DFT results

Crystal, Case, Method, Remark, Third-intermediate (adduct) electronic energy relative to the reactants at infinite separation [kJ mol⁻¹], "Relative electronic energy of TS4 (Si–N bond breaking, separated reactants set to zero) [kJ mol⁻¹]", Electronic energy of the exit-channel complex relative to the separated-reactant asymptote [kJ mol⁻¹]
the aqueous cleavage of the Si-N bond of SiF3-NHSiH3 (a cluster model of silicon nitride) by F⁻, "2 further explicit waters, etchant at 1 mol/L, associative path", ωB97M-V/SMD//B3LYP-D4, this method missed its lab check, -141.0, -111.9, -133.6